DFT results

At the r2SCAN meta-GGA level, Mn4ZnGaN2 (space group P-6m2) shows a net spin moment of 0.00 μB/atom.
According to HSE06 hybrid DFT, Ho3InS6 (space group No. 58) (remark: 4f levels left out) has a calculated E_g (direct) of 1.81 eV.
According to HSE06 hybrid DFT, Ba3CeScS6 (space group No. 167) has a calculated E_g (direct) of 2.75 eV.
At the r2SCAN meta-GGA level, BiPtF7 (space group No. 14) shows an average atomic basin volume of bismuth from Bader analysis of 15.8 Å^3, an average atomic basin volume of platinum from Bader analysis of 12.3 Å^3 and an average atomic basin volume of fluorine from Bader analysis of 14.4 Å^3.
According to r2SCAN meta-GGA, NiRh2IrAl4 (space group No. 166) has a net spin moment of 0.14 μB/atom.
According to r2SCAN meta-GGA, PaUO5 (space group C2/c) has a mean atomic volume of 16.2 Å³/atom.
According to r2SCAN meta-GGA, Cu2VGe (space group P4/mmm) (remark: metallic, and in good metals electrons carry most of the heat) has a B/G of 1.87, a longitudinal elastic wave velocity (v_l) of 5.35 km s⁻¹, a shear sound velocity of 2.99 km s⁻¹, an average sound velocity of 3.33 km s⁻¹, a characteristic Debye temperature Θ of 422 K and an amorphous limit of the lattice thermal conductivity of 1.1 W/m·K.
According to r2SCAN meta-GGA, ordered Zr0.25Ti0.75 (space group No. 59) has an interband part of Im ε(ω) at a photon energy of 3 eV of 15 and an interband part of Im ε(ω) at a photon energy of 5 eV of 8.1.